{"compound": "thortveitite-type O7Sc2Si2", "system": "bismuth incorporated on the silicon sublattice, sublattice concentration 1/8", "method": "DFT (LDA)", "total magnetization of the cell [μ_B]": 1, "maximum local spin moment [μ_B]": 0.313}
{"compound": "rhombohedral C2CrO6Rb", "space_group": "R-3", "system": "neutral chromium vacancy, supercell size: 40 atoms", "method": "DFT-PBEsol", "total magnetization of the cell [μ_B]": 6, "maximum local spin moment [μ_B]": 1.873}
{"compound": "monoclinic AlBrS", "space_group": "C2/m", "system": "neutral sulfur-on-bromine antisite, supercell size: 36 atoms", "method": "r2SCAN+rVV10", "total magnetization of the cell [μ_B]": 1, "maximum local spin moment [μ_B]": 0.330}
{"compound": "monoclinic ZnVF5 (zinc vanadium fluoride)", "space_group": "C2/c", "system": "neutral zinc vacancy, supercell size: 28 atoms", "method": "DFT-PBEsol", "total magnetization of the cell [μ_B]": 6, "maximum local spin moment [μ_B]": 1.226}
{"compound": "monoclinic Se2Si", "space_group": "P21/c", "system": "iridium incorporated on the silicon sublattice (site 2 of 2), sublattice concentration 1/8", "method": "BEEF-vdW", "remark": "doubtful", "total magnetization of the cell [μ_B]": 1}
{"compound": "rhombohedral Cr2GeSe6V", "space_group": "R3", "system": "titanium incorporated on the chromium sublattice (site 2 of 2), sublattice concentration 1/8", "method": "hybrid DFT (HSE06)", "total magnetization of the cell [μ_B]": 26.2, "maximum local spin moment [μ_B]": 3.135}
{"compound": "monoclinic Nb2O5 (niobium oxide)", "space_group": "C2/m", "system": "calcium incorporated on the niobium sublattice, sublattice concentration 1/8", "method": "DFT-PBEsol", "total magnetization of the cell [μ_B]": 1, "maximum local spin moment [μ_B]": 0.485}
{"compound": "MgLa2HfO6", "space_group": "P21/c", "system": "N substituting for O (site 3 of 3), 4.17% N", "method": "DFT-PBEsol", "total magnetization of the cell [μ_B]": 1, "maximum local spin moment [μ_B]": 0.610}
{"compound": "rhombohedral Na2CdSnCl6 (sodium cadmium tin chloride)", "space_group": "R3", "system": "neutral tin-on-sodium antisite (site 2 of 2), supercell size: 30 atoms", "method": "MS0", "remark": "doubtful", "total magnetization of the cell [μ_B]": 1}
{"compound": "Cs2NaLuAt6", "space_group": "Fm-3m", "system": "neutral At vacancy, 30-atom cell", "method": "DFT-PBEsol", "total magnetization of the cell [μ_B]": 1, "maximum local spin moment [μ_B]": 0.134}
{"compound": "rhombohedral B2CoO6Tl", "space_group": "R-3", "system": "neutral oxygen vacancy, supercell size: 30 atoms", "method": "DFT-PBEsol", "remark": "doubtful: the moment doesn't fit the electron count, so bands are partly filled on this k-mesh", "total magnetization of the cell [μ_B]": 2.403, "maximum local spin moment [μ_B]": 2.233}
{"compound": "cubic Ca6GeO8", "space_group": "Fm-3m", "system": "neutral germanium interstitial, supercell size: 30 atoms", "method": "SOGGA11", "total magnetization of the cell [μ_B]": 0.000, "maximum local spin moment [μ_B]": 0.000}
{"compound": "rhombohedral SnS2 (tin sulfide)", "space_group": "R-3m", "system": "manganese incorporated on the tin sublattice (site 2 of 2), sublattice concentration 1/12", "method": "DFT (LDA)", "total magnetization of the cell [μ_B]": 3, "maximum local spin moment [μ_B]": 2.962}
{"compound": "rhombohedral ThFeH6 (thorium iron hydride)", "space_group": "R-3m", "system": "yttrium incorporated on the thorium sublattice, sublattice concentration 1/4", "method": "DFT-PBEsol", "total magnetization of the cell [μ_B]": 1, "maximum local spin moment [μ_B]": 0.371}
{"compound": "perovskite GeO3Zn", "space_group": "Pnma", "system": "silicon incorporated on the zinc sublattice, sublattice concentration 1/8", "method": "r2SCAN+D3(BJ)", "remark": "doubtful: the moment doesn't fit the electron count, so bands are partly filled on this k-mesh", "total magnetization of the cell [μ_B]": 0.667, "maximum local spin moment [μ_B]": 0.190}
{"compound": "α-AlF3", "space_group": "R-3c", "system": "oxygen incorporated on the fluorine sublattice, sublattice concentration 1/24", "method": "mBJ", "total magnetization of the cell [μ_B]": 1, "maximum local spin moment [μ_B]": 0.794}
{"compound": "fergusonite LaNbO4", "system": "palladium incorporated on the niobium sublattice, sublattice concentration 1/4", "method": "PBEsol+SOC", "total magnetization of the cell [μ_B]": 0.965, "maximum local spin moment [μ_B]": 0.298, "largest magnitude of the atomic orbital moment μ_L [μ_B]": 0.012}
{"compound": "tetragonal Mn-Ni-Zn compound MnNiZn6", "space_group": "P4/mmm", "system": "copper incorporated on the nickel sublattice, sublattice concentration 1/4", "method": "DFT-PBEsol", "remark": "doubtful", "total magnetization of the cell [μ_B]": 11.39}
{"compound": "rhombohedral BBe2FO3", "space_group": "R-3c", "system": "hydrogen incorporated on the oxygen sublattice, sublattice concentration 1/18", "method": "DFT-PBEsol", "total magnetization of the cell [μ_B]": 1, "maximum local spin moment [μ_B]": 0.043}
{"compound": "rhombohedral Ga7Te10 (gallium telluride)", "space_group": "R32", "system": "silver incorporated on the gallium sublattice (site 1 of 3), sublattice concentration 1/14", "method": "AK13", "total magnetization of the cell [μ_B]": 0.002, "maximum local spin moment [μ_B]": 0.142}
{"compound": "rhombohedral BiFeO3", "space_group": "R3c", "system": "platinum incorporated on the bismuth sublattice, sublattice concentration 1/8", "method": "DFT-PBEsol", "remark": "doubtful: the moment doesn't fit the electron count, so bands are partly filled on this k-mesh", "total magnetization of the cell [μ_B]": 0.893, "maximum local spin moment [μ_B]": 3.515}
{"compound": "GaAl3As4", "space_group": "I-42m", "system": "neutral As vacancy, 32-atom cell", "method": "MS2", "remark": "doubtful: the moment doesn't fit the electron count, so bands are partly filled on this k-mesh", "total magnetization of the cell [μ_B]": 0.702, "maximum local spin moment [μ_B]": 0.092}
{"compound": "trigonal S2TeZn3", "space_group": "P3m1", "system": "iodine incorporated on the sulfur sublattice (site 1 of 2), 25% I-doped", "method": "PBEsol+U", "remark": "doubtful", "total magnetization of the cell [μ_B]": 0.443, "maximum local spin moment [μ_B]": 0.067}
{"compound": "hexagonal BLiMnO3", "system": "lead incorporated on the lithium sublattice, sublattice concentration 1/6", "method": "vdW-DF-cx", "remark": "not the ground state", "total magnetization of the cell [μ_B]": 29, "maximum local spin moment [μ_B]": 4.413}